Simulation summary

Q: What does MS-B86bl give for Hf2Mo2SSe5Te2 (No. 6) (remark: doubtful: it includes the strain energy of another functional's geometry)?
A: The energy of mixing ΔE_mix (reference states: Mo4SSe5Te2 and Hf4SSe5Te2, both in space group Pm) is 83.89 meV per atom.